Simulation summary

According to DFT (r2SCAN), iridium substituting for hafnium in baddeleyite-type hafnium oxide (charge -1, atom: Hf with 7 O at 2.04 to 2.28 Å, 3.6 Å from the defect) has a ground-state Bader charge of Hf of 2.64 e and a Bader charge difference Δq of Hf (defective minus pristine crystal) of -0.01 e.